ReC₂ in P6₃/mmc, No. 194
functional: PET-OMat-S (machine-learned potential)
min. optical phonon freq. at Γ (imag. as negative): -88.51 cm-1

KNiP₃O₉ in R3, No. 146
functional: revTPSS
remark: doubtful: it includes the strain energy of another functional's geometry
heat of formation: -2.00 eV atom⁻¹